Calculated properties

We ran r2SCAN meta-GGA on a P atom occupying a Sb lattice site (P_Sb) (5-fold site) in Sr₂Ir₄SnSb₃ (space group C222, no. 21) (1 in 9) and found that its density of states within about 0.4 eV of the Fermi level is 0.535 states/eV per atom.
When a (100)-oriented HfZr₂TiO₈ surface (space group Imm2, no. 44) (10.1 Å film) is calculated with DFT (PBEsol) (remark: doubtful: a label or description may not fit the structure that was computed), the ionization energy is 6.86 eV.
We ran SevenNet-0 (machine-learned potential) on Cd₄Hf₃SnO₁₂ (space group P1̄, no. 2) and found that its transverse speed of sound in a polycrystal is 2.904 km/s and its elastic Debye temperature is 414.4 K.
We ran HSE06 hybrid DFT on La₃CoBi (space group I4/mcm, no. 140) and found that its density of states within about 0.2 eV of the Fermi level is 0.438 states/eV per atom.
We ran HSE06+D3(BJ) on HfSnSSe₃ (space group P1, no. 1) and found that its theoretical widest gap near the Fermi level is 0.863 eV and its theoretical gap between filled and empty levels is 0.863 eV.
When Pt₅Cu₇ (space group Cmmm, no. 65) is calculated with DFT (PBEsol), the formation energy is -0.08 eV per atom.
When a neutral S-on-P antisite (S_P) in CsVP₂S₇ (space group C2, no. 5) (33-atom cell) is calculated with DFT (PBEsol), the net spin moment of the cell is 5 μB and the largest spin moment on one atom is 1.512 μB.
When a (010)-oriented K₂Sn₃Te₅ surface (space group C2/m, no. 12) (9.0 Å film) is calculated with HSE06 hybrid DFT, the ionization energy is 4.73 eV.